DFT results

[DFT-r2SCAN] ScTaO4 (C2/c), Ti substituting for Sc, 1 in 4: substitution energy = 2.36 eV
[PET-OMAD-S (machine-learned potential)] indium aluminum nitride InAlN₂ (P3m1), (112̄0) surface, film 9.8 angstroms in thickness: γ_surf = 1.45 J m-2
[DFT (LDA)] diamond cubic silicon (1 1 1) (Fd3̄m), 12.6-Å-thick slab passivated with hydrogen: surface formation energy with respect to the bulk and H₂ molecules = 0.052 J m-2
[PET-MAD-S 1.6+D3(BJ) (machine-learned potential)] Al₂Ga₂AsSb₃ (Pm): compression modulus = 57 GPa
[DFT-PBEsol] W₃SeS₅, nanosheet: average nearest-neighbor distance = 2.412 angstrom, thickness between the outermost atoms = 3.297 angstrom, lattice parameter a = 5.483 angstrom, average nearest-neighbor distance around Se (CN = 3) = 2.527 angstrom, average nearest-neighbor distance around S (CN = 3) = 2.399 angstrom
[HSE06@PBE] wurtzite SiGe (P63mc), (10-10) surface, 13.5 Å film, hydrogen-capped: calculated minimum vertical band gap = 1.339 eV
[revPBE+D3(BJ)] indium aluminum selenide InAlSe₂, nanosheet (remark: doubtful): electron affinity = 4.09 eV
[PBE+D3(BJ)] gallium aluminum arsenide Ga₂AlAs₃ (Imm2), (0 1 0) surface, film 18.1 angstroms in thickness: electron affinity = 4.17 eV
[DFT-PBEsol] InAs, (110) film, about 9 Å thick, with P for the outermost As: average nearest-neighbor distance = 2.562 angstrom, thickness between the outermost atoms = 6.757 angstrom, distance from a substituted site to the nearest host atom in the film = 2.546 angstrom
[DFT-PBEsol] CrCo intermetallic, film, in (110) orientation,, ≈9-Å-thick layer, film plane {100} in the underlying cubic frame, outermost Cr exchanged for Nb: average nearest-neighbor distance = 2.439 angstrom, thickness between the outermost atoms = 7.585 angstrom, distance from a substituted site to the nearest host atom in the film = 2.479 angstrom
[DFT (LDA)] Sc2InN3 (Immm), (001) surface, 19.2 Å film: ionization energy = 4.09 eV
[DFT-r2SCAN] CsI (Fm-3m), (001) surface, 15.3 Å film: electron affinity = 1.09 eV; vs experiment: CsI (Pm-3m): electron affinity = 0.1 eV
[revPBE+D3(BJ)] bismuth telluride iodide (P3m1): cell volume per atom = 36.0 Å³ per atom
[PBE+D3(BJ)] Bi2Br3I3 (Cm): lattice parameter a = 7.313 angstrom, b-axis lattice constant = 12.73 angstrom, c lattice constant = 6.771 angstrom, ρ = 5.473 g cm⁻³, average nearest-neighbor distance = 2.961 angstrom, β angle of the conventional unit cell = 91.93 deg
[DFT-PBEsol] hafnium selenide HfSe, film, in (112̄0) orientation,, thickness t ≈ 9 Å: DOS within ~0.2 eV of E_F = 0.634 states/eV per atom
[DFT-PBE] Ca4InBi (P4mm), Hf substituting for Ca (next to 1 Bi, 8 Ca and 4 In), 1 in 16: lattice parameter a = 4.798 angstrom, c lattice constant = 8.562 angstrom, doped-site bond distance d_avg, averaged over the 13 nearest neighbours = 3.686 angstrom, relative change in volume per atom = -3.892 %
[DFT-PBEsol] Cd₄Se₃S (P4̄3m): Voigt–Reuss–Hill shear modulus = 15.63 GPa, Young's modulus (Voigt–Reuss–Hill average) = 42.80 GPa, enthalpy of mixing ΔH_mix from the F4̄3m end members CdSe and CdS = 4.231 meV/atom, polycrystalline Poisson's ratio ν (Hill average) = 0.369, aggregate compressional wave velocity V_P = 3.716 km s⁻¹, shear sound speed (polycrystalline) = 1.693 km s⁻¹
[DFT-PBE] AuGa intermetallic (Pnma), (0 0 1) surface, film 12.9 angstroms in thickness: γ_surf = 0.79 J m-2
[DFT (LDA)] hafnium tantalum carbide HfTa₂C₃ (Immm), substitutional boron on the carbon site (BC) (site 1 of 2), biaxially strained by -1.5% in the (001) plane ({110} in cubic notation), substituted fraction 1/15: DOS within ~0.4 eV of E_F = 0.267 states/eV per atom
[DFT-PBE] CdBeSi₂P₄ (I4̄), neutral beryllium-site vacancy (VBe), 32-site supercell (remark: doubtful: the moment doesn't fit the electron count, so bands are partly filled on this k-mesh): total magnetization of the cell = 1.109 Bohr magnetons, highest spin moment of any atom = 0.091 Bohr magnetons
[r²SCAN+D3(BJ)] titanium molybdenum selenide TiMoSe₄ (P6̄m2), substitutional vanadium on the molybdenum site, sublattice concentration 1/4: lattice parameter a = 3.397 angstrom, c lattice constant = 12.72 angstrom, doped-site bond distance d_avg, averaged over the 6 nearest neighbours = 2.498 angstrom, relative change in volume per atom = -0.305 %
[DFT-PBEsol] Pt₂Rh intermetallic (P3̄m1), (0001) surface, film 13.6 angstroms in thickness: DOS within ~0.2 eV of E_F = 2.024 states/eV per atom
[DFT-PBEsol] IrCuAl2 (P4/mmm), (110) surface, 4.2 Å film: work function = 4.87 eV
[PBEsol+D3] Bi₂Sb₄Te₉ (C2/m), nanosheet, thickness of 2 layers: electron affinity = 4.19 eV